InAl₂ (P-3m1, trigonal) was studied in rSCAN, where its near-Fermi-level density of states (DOS, window half-width ≈ 0.2 eV) equals 0.407 states/eV per atom and its Fermi velocity averaged over the Fermi surface equals 13.55 10⁵ m/s.

Within DFT-r2SCAN, FeCo₂Pt₅ (Cmmm, orthorhombic) is found to have a near-Fermi-level density of states (DOS, window half-width ≈ 0.2 eV) of 0.643 states/eV per atom, a spin polarization near the Fermi level of -42.16 % and a largest single-site spin moment (m_max) of 3.423 μ_B.

WAsBi (I4/mmm) was studied in rev-vdW-DF2, where its near-Fermi-level density of states (DOS, window half-width ≈ 0.2 eV) equals 0.728 states/eV per atom.

Ca₃BiO₆ (R-3, rhombohedral) (on the lattice of Sr3BiO6) was studied in BLYP, where its near-Fermi-level density of states (DOS, window half-width ≈ 0.2 eV) equals 1.506 states/eV per atom.

Within DFT-r2SCAN, Hf₂Zr₄MnSn₂ (Amm2, orthorhombic) is found to have a near-Fermi-level density of states (DOS, window half-width ≈ 0.2 eV) of 0.925 states/eV per atom.

Within r²SCAN+D3(BJ)-ATM, ScRuZn₅ (P4/mmm, tetragonal) (-2.4% biaxial strain in the (001) plane) is found to have a near-Fermi-level density of states (DOS, window half-width ≈ 0.2 eV) of 0.580 states/eV per atom, a strain energy of 5.201 meV per atom and a mean in-plane stress (negative in compression) of -1.789 GPa.

Within DFT-r2SCAN, Ti₂MnIr₂PdIn₂ (P-4m2, tetragonal) (on the lattice of Ti2MnIr2PdAl2) is found to have a near-Fermi-level density of states (DOS, window half-width ≈ 0.2 eV) of 0.299 states/eV per atom.

Within DFT-PBEsol, CGeSi (P-3m1, trigonal) is found to have a near-Fermi-level density of states (DOS, window half-width ≈ 0.2 eV) of 0.244 states/eV per atom.